surface reaction O3(ads) → O2(ads) + O(ads) on Ir(111) precovered with 1.2 ethylcyclopentadienyl groups per nm², simulation cell of 1.61 nm² in the surface plane / harmonic transition-state theory on r²SCAN+rVV10//rev-vdW-DF2 (remark: the same calculation in rev-vdW-DF2 missed its lab check on clean surfaces' barriers; no saddle, as the path falls straight to the products) / log10 of the site-normalized backward rate constant in s⁻¹ at unit coverages, 300 °C: -6.2 / log10 of the probability of reaction per impinging gas molecule at 300 °C, provided the layer does not block it: 0.0
sapphire (aluminum(III) oxide), substitutional Ta impurity at the Al site, uncharged, 2 unpaired e⁻ / DFT-PBEsol (remark: sensitive to a small gap between the defect's levels) / on-site spring constant k_min of tantalum in the most compliant direction: 27.0 eV/Å² / Ta self-force constant in the principal direction of intermediate stiffness: 31.9 eV/Å² / maximum principal value of the onsite force-constant tensor Φ_ii of the tantalum atom: 34.0 eV/Å²
ZB gallium monoarsenide, substitutional Pd impurity at the Ga site, charge -1, spin 1, about C3v symmetry, nucleus: As with 3 Ga at 2.41 Å and 1 Pd at 2.46 Å, 2.46 Å from the atom with the most spin / DFT-HSE06 (remark: the ground state is unsure; sensitive to the k-mesh; rough, as it's sensitive to the k-mesh; the isotropic part lacks core polarization; in a test radical the isotropic part was over 25% off the all-electron value) / smallest-magnitude principal value of the ⁷⁵As hyperfine tensor: -19.7 MHz / ⁷⁵As hyperfine principal component A_2 (ordered by magnitude): -19.7 MHz / ⁷⁵As principal hyperfine coupling constant of largest magnitude: -27.4 MHz
cubic ordered Mg0.125Zn0.875Se (#216), substitutional Cd impurity at the Mg site, ordered alloy, elemental reference states for all atomic chemical potentials / rev-vdW-DF2 with HSE06 band edges (remark: not checked against measurements) / formation energy with the Fermi level at midgap: 1.51 eV / preferred defect charge q with the electron chemical potential at mid-gap: 0.00 e
aminated (001) surface of monoclinic HfO2 with 3.8 bridging NH2 and 3.8 bridging OH groups per nm², C atom (in C5HF6O2; bonded to O and 2 C; one of 2 alike) of reacted hexafluoroacetylacetone (enol) (split into C5HF6O2 (on Hf) and H (on O)), surface coverage 0.95 nm⁻² / r²SCAN ΔSCF on r²SCAN+rVV10 geometries (remark: not checked against measurements; the surface is metastable, as it has a lower form; other products may be lower) / initial-state part of the C 1s shift (relative to C bonded to O and 2 C in gaseous Hhfac, a mean over 2 such atoms): -1.18 eV
gas-phase ion-pair formation e⁻ + RhCp(CO)(thf) → Rh(CO)(thf)⁺ + Cp⁻ + e⁻, thf: tetrahydrofuran / PBE0-D3(BJ)//ωB97X-D3(BJ) (remark: not checked against measurements; a ground state's spin is unsure) / thermochemical threshold at 0 K: 7.70 eV
a-La2O3, reaction La-O + H2O → La-OH + H-O of one molecule with one La-O bond, one representative bond of length 2.34 Å between the attacked La (bound to 7 O) and the departing O (bound to 4 La, at 96°, 102° and 102° to the bond) / r²SCAN on r²SCAN+rVV10 geometries (remark: barely checked against measurements; a learned potential made the glass; other bonds change too; probably about 0.2 eV too low, to judge by coupled cluster on molecules; the search is unsure in glasses with a metal; next to no barrier is left with zero-point energy; the attacked bond doesn't fully break) / E_a (from the molecule's lowest state next to the bond): 0.03 eV
amorphous In-Ga-Zn-O (In:Ga:Zn = 2:1:3), O atom (bonded to 3 In and 1 Zn; 2.71 Å from the defect) at an O vacancy holding one H (charge -1; as H on metal; the missing O was bonded to 3 In and 1 Zn; nearest metals In at 2.0 Å, In at 2.1 Å, Zn at 2.4 Å, Zn at 3.2 Å and Zn at 3.2 Å) / DFT-r2SCAN (remark: such values missed their lab check; a learned potential made the glass; it may ionize in a larger cell; metals trap two of the electrons, and in HSE06 such forms are almost never as stable as charge +1; includes a lasting rearrangement of the glass) / nuclear quadrupole coupling constant C_Q of ¹⁷O: 2.48 MHz / quadrupolar asymmetry: 0.77